Formula; Symmetry; Theory; Film's extinction coefficient k at 365 nm; Film's refractive index n at 365 nm
Co2AlO4; Imma; r2SCAN with the gap of HSE06, with independent particles; 0.35; 2.79
CuCrTeO6; P42nm; r2SCAN+U, with independent particles; 0.57; 2.29
CrTa3S6; P6322; r2SCAN+rVV10, with independent particles; 1.36; 2.95
Zr3Re2Ga; P-3m1; r2SCAN, with independent particles; 3.63; 3.58
Sr2CuGa; R3m; r2SCAN, with independent particles; 1.42; 1.07